Simulation summary

r2SCAN predicts that the RhNi4 (100) surface (I4/m, #87) (8.4 Å thick) has a density of electronic states g(E) within roughly 0.2 eV on either side of the Fermi level of 1.076 states/eV per atom, a DOS spin polarization near E_F of -71.46 % and a largest single-site spin moment (m_max) of 0.970 Bohr magnetons.
LDA predicts that the Sc2Se (100) surface (Pnma, #62) (14.4 Å thick) has a density of electronic states g(E) within roughly 0.2 eV on either side of the Fermi level of 1.101 states/eV per atom.
PBEsol predicts that Ca4PdAu2Ag (R-3m) has a density of electronic states g(E) within roughly 0.2 eV on either side of the Fermi level of 0.623 states/eV per atom, a Voigt–Reuss–Hill shear modulus of 21.55 GPa, a Young's modulus (Voigt–Reuss–Hill average) of 57.01 GPa, an elastic stiffness c11 of 84.79 GPa, an elastic stiffness c12 of 40.09 GPa and an elastic stiffness c13 of 35.04 GPa.
PBEsol gives the (100) surface of V5Au (Cmmm) (8.7 Å film) a density of electronic states g(E) within roughly 0.2 eV on either side of the Fermi level of 1.240 states/eV per atom.
BEEF-vdW predicts that the (100) surface of Ti2Ag (I4/mmm) (7.3 Å film) has a density of electronic states g(E) within roughly 0.2 eV on either side of the Fermi level of 1.446 states/eV per atom.
r2SCAN gives the Zr2TiAu (110) surface (P4/mmm, #123) (4.4 Å thick) a density of electronic states g(E) within roughly 0.2 eV on either side of the Fermi level of 1.327 states/eV per atom.
optPBE-vdW gives the SrAu2AgZn2 (11-20) surface (P-3m1, #164) (6.7 Å thick) (remark: doubtful) a density of electronic states g(E) within roughly 0.2 eV on either side of the Fermi level of 0.259 states/eV per atom.
PBEsol predicts that a (001)-cut slab of ScNiAl2 (≈13 Å thick, Al → Zn substitution at the outermost Al sites) (remark: doubtful: the average over energy may be far from the value at the Fermi level itself, and can even change the other way) has a density of electronic states g(E) within roughly 0.2 eV on either side of the Fermi level of 0.596 states/eV per atom.
HSE06 gives the (11-20) surface of Hf2Ni3CuAl2 (P3m1) (10.2 Å film) a density of electronic states g(E) within roughly 0.2 eV on either side of the Fermi level of 0.471 states/eV per atom.
EV93 gives MoPtPdNi (P4mm) a density of electronic states g(E) within roughly 0.2 eV on either side of the Fermi level of 0.833 states/eV per atom and a mean Fermi speed of 4.078 10⁵ m/s.
PBEsol gives Sc3Ru2Al (P4/mmm, #123) a density of electronic states g(E) within roughly 0.2 eV on either side of the Fermi level of 0.503 states/eV per atom, a Voigt–Reuss–Hill shear modulus of 60.31 GPa, a Young's modulus (Voigt–Reuss–Hill average) of 154.9 GPa, an elastic stiffness c11 of 222.4 GPa, an elastic stiffness c12 of 75.23 GPa and an elastic stiffness c13 of 84.51 GPa.
PBEsol predicts that Pb2CdSnTe4 (P4mm, #99) has a density of electronic states g(E) within roughly 0.2 eV on either side of the Fermi level of 0.120 states/eV per atom.